Relaxed structures from a DFT study of the ligand transfer O* + BBr3 → O-BBr2* + Br*, which hands Br to a top Hf atom (originally bonded to 5 O) on bare amorphous HfO2

They can include metastable forms and reference structures, such as a clean host or a free molecule. Learned potentials proposed many of the starting structures, and made any amorphous part.

A slab (BBr3H6Hf28O59), relaxed in r2SCAN+rVV10 with the first 49 atoms held:
97
Lattice="11.0452 0 0 -0.3012 10.8186 0 0 0 27.5" pbc="T T F"
H 3.936 6.808 6
O 4.147 7.473 6.655
H 0.503 1.544 7.021
H 2.618 3.776 7.005
O 1.034 0.885 7.479
O 1.971 3.436 7.627
H 6.892 8.544 7.691
O 1.544 9.102 7.869
O 9.528 8.735 8.066
Hf 3.057 7.979 8.209
H 4.377 10.627 8.22
O 2.018 6.307 8.3
O 4.565 9.685 8.312
O 6.901 8.257 8.61
Hf -0.088 9.996 8.559
O 10.165 4.413 8.75
Hf 2.333 1.742 8.914
O 4.261 1.958 8.916
Hf 1.026 4.792 8.981
H 6.879 6.044 8.958
O 9.872 0.572 9.287
O 6.962 5.309 9.578
O 7.571 2.533 9.751
Hf 8.725 8.243 9.782
O 1.72 0.124 9.932
Hf 5.617 9.168 10.042
O 1.548 3.061 10.13
Hf 8.717 4.309 10.109
O 3.958 7.954 10.117
Hf 5.618 2.347 10.356
O 9.403 6.454 10.389
O 10.53 9.066 10.431
O 5.564 0.263 10.567
Hf 8.797 1.012 10.78
O 7.66 9.826 10.836
O 0.983 5.385 10.872
O 5.046 4.194 10.951
O 6.887 7.56 10.973
O 9.74 2.813 11.215
Hf 6.206 5.764 11.69
O 1.466 8.172 11.661
Hf 0.733 10.249 11.7
Hf -0.152 6.857 11.828
Hf 0.517 3.438 11.92
O 7.726 4.499 11.956
O 4.279 2.079 12.061
O 6.846 1.814 12.203
Hf 3.387 7.977 12.179
O 5.192 9.052 12.168
O 9.946 0.187 12.293
O 4.174 6.131 12.334
O 0.996 1.498 12.38
O 2.827 10.181 12.497
Hf 5.093 0.284 12.64
O 10.278 5.047 12.604
Hf 3.962 3.971 12.705
Hf 7.385 8.736 12.743
O 9.433 8.089 12.818
O 1.993 4.164 13.157
O 6.783 6.894 13.449
Hf 7.411 3.105 13.642
O 6.656 10.454 13.574
O 5.713 4.387 13.65
O 0.474 9.916 13.757
O 0.491 6.803 13.92
Hf 10.755 1.046 14.033
O -0.078 3.135 14.19
O 3.031 8.08 14.237
O 8.758 1.695 14.405
O 4.437 0.202 14.543
O 3.744 2.861 14.453
Hf 10.297 5.131 14.588
O 8.28 4.75 14.787
Hf 10.252 8.578 14.774
O 7.95 8.699 14.869
Hf 2.284 10.11 14.903
Hf 1.891 3.321 15.036
O 1.537 1.254 15.122
O 6.282 2.385 15.205
Hf 7.54 6.637 15.269
Hf 7.641 10.812 15.26
O 3.292 5.107 15.42
Hf 2.021 6.769 15.37
O 9.67 10.457 15.433
O 9.535 6.803 15.591
Hf 4.962 3.915 15.729
O 0.831 4.975 15.838
O 0.989 8.479 15.886
O 5.919 5.775 16.271
Hf 4.873 0.839 16.384
O 6.66 0.04 16.715
O 3.041 10.47 16.694
O 4.266 2.626 17.022
B 5.593 6.331 17.517
Br 3.836 7.499 17.499
Br 7.165 7.681 17.875
Br 5.461 4.992 18.971

A slab (BBr3H6Hf28O59), relaxed in r2SCAN+rVV10 with the first 49 atoms held:
97
Lattice="11.0452 0 0 -0.3012 10.8186 0 0 0 27.5" pbc="T T F"
H 3.936 6.808 6
O 4.147 7.473 6.655
H 0.503 1.544 7.021
H 2.618 3.776 7.005
O 1.034 0.885 7.479
O 1.971 3.436 7.627
H 6.892 8.544 7.691
O 1.544 9.102 7.869
O 9.528 8.735 8.066
Hf 3.057 7.979 8.209
H 4.377 10.627 8.22
O 2.018 6.307 8.3
O 4.565 9.685 8.312
O 6.901 8.257 8.61
Hf -0.088 9.996 8.559
O 10.165 4.413 8.75
Hf 2.333 1.742 8.914
O 4.261 1.958 8.916
Hf 1.026 4.792 8.981
H 6.879 6.044 8.958
O 9.872 0.572 9.287
O 6.962 5.309 9.578
O 7.571 2.533 9.751
Hf 8.725 8.243 9.782
O 1.72 0.124 9.932
Hf 5.617 9.168 10.042
O 1.548 3.061 10.13
Hf 8.717 4.309 10.109
O 3.958 7.954 10.117
Hf 5.618 2.347 10.356
O 9.403 6.454 10.389
O 10.53 9.066 10.431
O 5.564 0.263 10.567
Hf 8.797 1.012 10.78
O 7.66 9.826 10.836
O 0.983 5.385 10.872
O 5.046 4.194 10.951
O 6.887 7.56 10.973
O 9.74 2.813 11.215
Hf 6.206 5.764 11.69
O 1.466 8.172 11.661
Hf 0.733 10.249 11.7
Hf -0.152 6.857 11.828
Hf 0.517 3.438 11.92
O 7.726 4.499 11.956
O 4.279 2.079 12.061
O 6.846 1.814 12.203
Hf 3.387 7.977 12.179
O 5.192 9.052 12.168
O 9.94 0.185 12.29
O 4.167 6.141 12.306
O 0.988 1.487 12.37
O 10.32 5.051 12.617
O 2.81 10.201 12.573
Hf 5.132 0.297 12.664
Hf 7.39 8.719 12.746
Hf 4 3.971 12.75
O 9.424 8.084 12.839
O 2.027 4.08 13.139
O 6.775 6.892 13.413
Hf 7.464 3.132 13.622
O 5.775 4.434 13.621
O 6.678 10.444 13.577
O 0.47 9.926 13.717
O 0.494 6.838 13.946
Hf 10.751 1.048 14.022
O -0.053 3.124 14.199
O 3.074 8.129 14.249
O 8.747 1.662 14.398
O 3.83 2.848 14.539
O 4.47 0.201 14.594
Hf 10.41 5.148 14.609
O 8.414 4.713 14.682
Hf 10.278 8.546 14.799
Hf 2.267 10.085 14.754
O 7.941 8.661 14.941
Hf 1.953 3.269 15.013
O 1.563 1.234 15.097
O 3.435 5.275 15.083
O 6.308 2.568 15.234
Hf 7.594 6.535 15.197
Hf 7.688 10.76 15.259
O 9.711 10.446 15.423
Hf 2.109 6.79 15.457
Hf 5.063 4.287 15.731
O 9.595 6.779 15.668
O 0.984 4.945 15.822
O 1.044 8.63 15.796
Hf 5.033 1.258 16.243
O 6.273 5.761 16.339
O 6.688 0.259 16.652
O 3.008 10.688 16.744
O 4.406 2.981 17.057
Br 3.11 7.104 17.78
B 2.674 10.694 18.027
Br 0.93 10.392 18.73
Br 4.415 0.418 19.236

A slab (BBr3H6Hf28O59), relaxed in r2SCAN+rVV10 with the first 49 atoms held:
97
Lattice="11.0452 0 0 -0.3012 10.8186 0 0 0 27.5" pbc="T T F"
H 3.936 6.808 6
O 4.147 7.473 6.655
H 0.503 1.544 7.021
H 2.618 3.776 7.005
O 1.034 0.885 7.479
O 1.971 3.436 7.627
H 6.892 8.544 7.691
O 1.544 9.102 7.869
O 9.528 8.735 8.066
Hf 3.057 7.979 8.209
H 4.377 10.627 8.22
O 2.018 6.307 8.3
O 4.565 9.685 8.312
O 6.901 8.257 8.61
Hf -0.088 9.996 8.559
O 10.165 4.413 8.75
Hf 2.333 1.742 8.914
O 4.261 1.958 8.916
Hf 1.026 4.792 8.981
H 6.879 6.044 8.958
O 9.872 0.572 9.287
O 6.962 5.309 9.578
O 7.571 2.533 9.751
Hf 8.725 8.243 9.782
O 1.72 0.124 9.932
Hf 5.617 9.168 10.042
O 1.548 3.061 10.13
Hf 8.717 4.309 10.109
O 3.958 7.954 10.117
Hf 5.618 2.347 10.356
O 9.403 6.454 10.389
O 10.53 9.066 10.431
O 5.564 0.263 10.567
Hf 8.797 1.012 10.78
O 7.66 9.826 10.836
O 0.983 5.385 10.872
O 5.046 4.194 10.951
O 6.887 7.56 10.973
O 9.74 2.813 11.215
Hf 6.206 5.764 11.69
O 1.466 8.172 11.661
Hf 0.733 10.249 11.7
Hf -0.152 6.857 11.828
Hf 0.517 3.438 11.92
O 7.726 4.499 11.956
O 4.279 2.079 12.061
O 6.846 1.814 12.203
Hf 3.387 7.977 12.179
O 5.192 9.052 12.168
O 9.94 0.185 12.29
O 4.167 6.141 12.305
O 0.988 1.487 12.37
O 10.32 5.051 12.617
O 2.81 10.201 12.573
Hf 5.132 0.297 12.664
Hf 7.39 8.719 12.746
Hf 4 3.971 12.75
O 9.424 8.084 12.839
O 2.027 4.079 13.139
O 6.776 6.892 13.413
Hf 7.463 3.132 13.622
O 5.775 4.434 13.621
O 6.678 10.444 13.577
O 0.47 9.926 13.717
O 0.494 6.838 13.946
Hf 10.751 1.048 14.022
O -0.053 3.124 14.199
O 3.074 8.129 14.249
O 8.746 1.662 14.398
O 3.831 2.848 14.539
O 4.469 0.201 14.594
Hf 10.41 5.148 14.609
O 8.414 4.713 14.682
Hf 10.278 8.546 14.799
Hf 2.267 10.085 14.753
O 7.941 8.661 14.941
Hf 1.953 3.269 15.013
O 1.563 1.233 15.098
O 3.435 5.275 15.082
O 6.308 2.57 15.234
Hf 7.594 6.534 15.197
Hf 7.687 10.76 15.259
O 9.71 10.446 15.423
Hf 2.109 6.79 15.457
Hf 5.063 4.288 15.731
O 9.595 6.779 15.668
O 0.985 4.945 15.822
O 1.044 8.63 15.796
Hf 5.032 1.259 16.243
O 6.273 5.761 16.339
O 6.687 0.26 16.652
O 3.009 10.688 16.744
O 4.405 2.982 17.057
Br 3.111 7.104 17.779
B 2.673 10.694 18.026
Br 0.928 10.391 18.728
Br 4.412 0.42 19.237

A slab (BBr3H6Hf28O59), relaxed in r2SCAN+rVV10 with the first 49 atoms held:
97
Lattice="11.0452 0 0 -0.3012 10.8186 0 0 0 27.5" pbc="T T F"
H 3.936 6.808 6
O 4.147 7.473 6.655
H 0.503 1.544 7.021
H 2.618 3.776 7.005
O 1.034 0.885 7.479
O 1.971 3.436 7.627
H 6.892 8.544 7.691
O 1.544 9.102 7.869
O 9.528 8.735 8.066
Hf 3.057 7.979 8.209
H 4.377 10.627 8.22
O 2.018 6.307 8.3
O 4.565 9.685 8.312
O 6.901 8.257 8.61
Hf -0.088 9.996 8.559
O 10.165 4.413 8.75
Hf 2.333 1.742 8.914
O 4.261 1.958 8.916
Hf 1.026 4.792 8.981
H 6.879 6.044 8.958
O 9.872 0.572 9.287
O 6.962 5.309 9.578
O 7.571 2.533 9.751
Hf 8.725 8.243 9.782
O 1.72 0.124 9.932
Hf 5.617 9.168 10.042
O 1.548 3.061 10.13
Hf 8.717 4.309 10.109
O 3.958 7.954 10.117
Hf 5.618 2.347 10.356
O 9.403 6.454 10.389
O 10.53 9.066 10.431
O 5.564 0.263 10.567
Hf 8.797 1.012 10.78
O 7.66 9.826 10.836
O 0.983 5.385 10.872
O 5.046 4.194 10.951
O 6.887 7.56 10.973
O 9.74 2.813 11.215
Hf 6.206 5.764 11.69
O 1.466 8.172 11.661
Hf 0.733 10.249 11.7
Hf -0.152 6.857 11.828
Hf 0.517 3.438 11.92
O 7.726 4.499 11.956
O 4.279 2.079 12.061
O 6.846 1.814 12.203
Hf 3.387 7.977 12.179
O 5.192 9.052 12.168
O 9.947 0.19 12.287
O 4.188 6.13 12.332
O 0.999 1.499 12.378
O 2.831 10.173 12.489
Hf 5.081 0.281 12.642
O 10.28 5.043 12.599
Hf 3.979 3.972 12.722
Hf 7.383 8.737 12.74
O 9.416 8.091 12.81
O 2.012 4.137 13.137
O 6.778 6.883 13.456
Hf 7.441 3.102 13.62
O 6.671 10.461 13.554
O 5.738 4.382 13.664
O 0.474 9.935 13.747
O 0.457 6.818 13.93
Hf 10.761 1.048 14.028
O -0.07 3.144 14.176
O 3.049 8.077 14.262
O 8.775 1.707 14.397
O 3.755 2.802 14.474
O 4.463 0.152 14.55
Hf 10.332 5.152 14.581
O 8.307 4.765 14.755
Hf 10.269 8.583 14.764
O 7.925 8.691 14.881
Hf 2.283 10.078 14.929
Hf 1.895 3.303 15.009
O 1.526 1.259 15.133
Hf 7.937 0.009 15.242
O 6.307 2.352 15.178
Hf 7.563 6.631 15.25
O 3.381 5.119 15.285
O 9.654 10.459 15.417
Hf 2.077 6.758 15.454
O 9.521 6.808 15.616
Hf 4.988 3.893 15.698
O 0.882 4.964 15.819
O 0.972 8.532 15.837
Hf 4.889 0.843 16.377
O 6.182 5.55 16.517
O 6.664 0.015 16.716
O 3.049 10.505 16.708
O 4.387 2.666 17.073
B 6.19 6.026 17.778
Br 3.188 7.136 17.754
Br 6.992 7.812 17.894
Br 5.843 5.01 19.332
